[r2SCAN] Mo [Im-3m], pair of substitutional tungsten (replacing molybdenum) and interstitial nitrogen atoms, supercell of 108 sites, pair distance 1.94 Å, 4 shared host neighbours, N with 5 neighbouring Mo: d_min(N-Mo) = 1.93 Å
[r2SCAN] Mo2C [Pbcn], N_i diffusion, N substitutional on a C site by kick-out in the ground state, highest saddle of [001] migration, N coordinated by 4 Mo: d_min(N-Mo) = 1.89 Å, distance between the N atom and the closest Mo site of the perfect lattice = 1.48 Å, N jump distance = 1.60 Å